compound  symmetry  system  theory  remark  result
ZnInGaO4  R3m  N at an interstitial site (N_i)  HSE06 hybrid DFT  a lower state may be missing; a further charge may be stable; this method missed its lab check  maximum stable charge state 3 e; lowest stable net charge 0.00 e
alpha-Ga2O3  R-3c  Cl on O's site  DD-RSH-CAM  this method missed its lab check  maximum stable charge state 1 e; lowest stable net charge 0.00 e
ferroelectric LiTaO3  R3c  Zr replacing Ta (Zr_Ta)  DD-RSH-CAM  a further charge may be stable; this method missed its lab check  maximum stable charge state 3 e; lowest stable net charge -1 e
wurtzite CdSe  P63mc  Cr on Cd's site  r2SCAN+rVV10 with HSE06 band edges  a charge may not be stable; this method missed its lab check  maximum stable charge state 2 e
bixbyite In2O3  -  La replacing In (La_In), Wyckoff 24d, CN = 6 (O), d_avg = 2.19 Å  HSE06 hybrid DFT  the carriers may be the host's own; a charge may not be stable  maximum stable charge state 2 e
beta-Si3N4  -  Be replacing Si (Be_Si)  HSE06 hybrid DFT  a further charge may be stable  maximum stable charge state 0.00 e; lowest stable net charge -2 e
t-ZrO2  -  Sr replacing Zr (Sr_Zr)  DD-RSH-CAM  a further charge may be stable  maximum stable charge state 0.00 e; lowest stable net charge -2 e
2H-MoS2  P63/mmc  interstitial Ta  HSE06 hybrid DFT  a lower state may be missing; a charge may not be stable; a further charge may be stable; this method missed its lab check  maximum stable charge state 3 e
wurtzite BeO  P6_3mc  Y replacing Be (Y_Be)  DD-RSH-CAM  the carriers may be the host's own; this method missed its lab check  maximum stable charge state 1 e
zinc-blende AlAs  F-43m  K replacing Al (K_Al)  r2SCAN with HSE06 band edges  -  maximum stable charge state 1 e; lowest stable net charge -2 e
ZrSiO4  I4_1/amd  Gd replacing Zr (Gd_Zr)  r2SCAN with HSE06 band edges  a further charge may be stable; this method missed its lab check  maximum stable charge state 0.00 e; lowest stable net charge -1 e
rutile GeO2  P4_2/mnm  Si replacing O (Si_O)  r2SCAN with HSE06 band edges  a further charge may be stable  maximum stable charge state 4 e; lowest stable net charge 1 e
4H-SiC  -  Co replacing C (Co_C), 2a site, CN = 4 (Si), d_avg = 1.89 Å  HSE06 hybrid DFT  this method missed its lab check  maximum stable charge state 2 e; lowest stable net charge -1 e
t-HfO2  -  Al replacing Hf (Al_Hf)  r2SCAN with HSE06 band edges  this method missed its lab check  maximum stable charge state 1 e; lowest stable net charge -1 e
Cu2O  Pn-3m  Ca replacing Cu (Ca_Cu)  r2SCAN with HSE06 band edges  a further charge may be stable; this method missed its lab check  maximum stable charge state 1 e; lowest stable net charge 0.00 e
YAl3N4  Cm  Hf on Al's site, an ordered alloy, on the 2a site with 4 N neighbours at a mean 1.95 Å  HSE06 hybrid DFT  a further charge may be stable; this method missed its lab check  maximum stable charge state 1 e; lowest stable net charge 0.00 e